According to vdW-DF2, CsNpAgS3 (space group Cmcm) (+3.6% biaxial strain in the (001) plane, other dimensions held) has a net magnetic moment of 0.50 μB/atom. At the DFT-HSE06 level, Ni7Pt (space group P-6m2) ((0001) biaxial strain, ε = +2.4%) (remark: doubtful: the cells may be in different spin or electronic states, so their differences needn't come from the stated change) shows a net magnetic moment of 0.79 μB/atom. At the DFT-PBEsol level, Pt2MnSc (space group P4/mmm) (-3.6% equibiaxial strain in (001), other strain components zero) shows a net magnetic moment of 0.95 μB/atom. At the SCAN+rVV10 level, Fe2NpSi2 (space group I4/mmm) ((001) biaxial strain, ε = +3%) (remark: doubtful) shows a net magnetic moment of 0.02 μB/atom. At the PBEsol+SOC level, CrNi2AuN (space group P4/mmm) (remark: not the ground state) shows a net magnetic moment of 0.51 μB/atom. According to DFT-PBEsol, MgMnRu2 (space group R-3m) (+3% biaxial strain in the (0001) plane, other dimensions held) has a net magnetic moment of 0.00 μB/atom. At the DFT-r2SCAN level, MnFe5PtCo (space group Amm2) shows a net magnetic moment of 2.41 μB/atom. According to MN15-L, Al2Fe3Ti (space group P4/mmm) ((001) biaxial strain, ε = -3.6%) (remark: doubtful) has a net magnetic moment of 0.74 μB/atom. At the rev-vdW-DF2 level, PdCr2Te6 (space group P-31m) (uniaxially strained by +1% along [11-20]) shows a net magnetic moment of 0.56 μB/atom. According to PBEsol+SOC, Ni2FeB (space group Pnma) has a net magnetic moment of 0.68 μB/atom. According to PBEsol+SOC, FeCoIn (space group P63/mmc) has a net magnetic moment of 1.17 μB/atom. At the AM05 level, Cs2LiRuC6N6 (space group Fm-3m) shows a net magnetic moment of 0.06 μB/atom. According to rev-vdW-DF2, FeKO3 (space group Pm-3m) has a net magnetic moment of 0.79 μB/atom. At the DFT-PBEsol level, Y2IrCo3 (space group R-3m) (remark: doubtful: it relaxed to a cell whose proportions differ from the given one's by over 8%) shows a net magnetic moment of 0.32 μB/atom. According to DFT (LDA), Cu2NiCo3 (space group P4mm) has a net magnetic moment of 0.87 μB/atom. According to PBEsol+SOC, BaSrCo4O8 (space group P-3) (+1.5% uniaxial strain along [0001]) has a net magnetic moment of 0.00 μB/atom. According to DFT (LDA), Ni4Au3 (space group C2/m) (lattice parameters set to Rh3Ni4 values) has a net magnetic moment of 0.15 μB/atom. According to DFT (LDA), VTiHfTe6 (space group P3m1) ((0001) biaxial strain, ε = -0.8%) has a net magnetic moment of 0.13 μB/atom. According to LDA (VWN), Co5Ir (space group P-62m) (shear strain of +3.6% between the [1-100] and [0001] directions) has a net magnetic moment of 1.23 μB/atom. According to DFT-r2SCAN, Fe3LiC (space group Pm-3m) has a net magnetic moment of 1.56 μB/atom. According to DFT-PBEsol, CuRu9Fe2 (space group P4/mmm) ((001) biaxial strain, ε = +1.5%) has a net magnetic moment of 0.09 μB/atom. According to PBE+U, Ni2LuNaF8 (space group I422) has a net magnetic moment of 0.33 μB/atom. According to BEEF-vdW, ZnMnAgAsTe4 (space group I-4) (lattice parameters set to AgLiMnAsTe4 values) has a net magnetic moment of 0.62 μB/atom. At the DFT-HSE06 level, EuLi2GeS4 (space group I-42m) shows a net magnetic moment of 0.88 μB/atom. At the DFT-r2SCAN level, cubic Al3Pu ((001) biaxial strain, ε = +3%) shows a net magnetic moment of 0.00 μB/atom. According to DFT-r2SCAN, Fe9Ge (space group C2/m) has a net magnetic moment of 2.24 μB/atom. According to mTASK, TiTcNiAl (space group F-43m) (on the lattice of TiTcPtAl) has a net magnetic moment of 0.00 μB/atom. At the DFT-r2SCAN level, In5Pd4Co (space group P4/mmm) shows a net magnetic moment of 0.11 μB/atom. According to WC, PdFeCl4 (space group I-4) (spins parallel) has a net magnetic moment of 0.67 μB/atom. According to HISS, MoMnGaC (space group P-3m1) has a net magnetic moment of 0.83 μB/atom. At the DFT-PBEsol level, Pu2Rh2In (space group P4/mbm) (+2.4% uniaxial strain along [100], other dimensions held) shows a net magnetic moment of 1.97 μB/atom. According to HSEsol, Ga4Co5Mn (space group P4/mmm) has a net magnetic moment of 0.84 μB/atom.